## amorphous InGaZnO4 of low density (4.75 g/cm³), O atom (of a hydroxyl; neighbours Zn at 1.96 Å (which has 4 O), Zn at 2.02 Å (4 O), In at 2.52 Å (5 O); H at 0.963 Å; 0.96 Å from the defect) at interstitial H (charge +1; as a hydroxyl; nearest metals Zn at 2.6 Å, Zn at 2.6 Å and In at 3.1 Å)
r2SCAN with a full core hole results
remark: such values missed their lab check; a learned potential made the glass
ΔE_onset (O K-edge XAS, relative to the same atom without the defect): 2.39 eV
O K-edge XAS centroid shift vs. the same atom in the defect-free structure: 0.57 eV